Calculated properties

ordered InAl$_{0.5}$Ga$_{0.5}$MgO$_{4}$ (Pm, monoclinic) / PBE / ΔE$_{mix}$ vs. R3m InGaMgO$_{4}$ and R3m InAlMgO$_{4}$ -0.668 meV atom⁻¹